First-principles data

PBEsol+D3(BJ) predicts that a sheet of tetragonal BiOCl [P4/nmm] (2 layers) has a calculated smallest direct gap of 3.067 eV. As measured, bulk BiOCl (P4/nmm) has a smallest direct gap of 3.5 eV (298 K, optical absorption).
rev-vdW-DF2 predicts that a neutral Fe vacancy in tetragonal FeTe [P4/nmm] (32-atom cell) has a mean outward shift of the defect site's first shell of neighbours of -0.040 Å and a largest shift of a host atom of 0.109 Å.
GGA-PBE predicts that gallium(III) antimonide-I(110) surface (t_film = 8.8 Å) has a surface energy of 0.4 J/m2.
GGA-PBE predicts that Pd12ZrGe2Si3 [P-6, no. 174] has a formation energy of -0.6 eV/atom.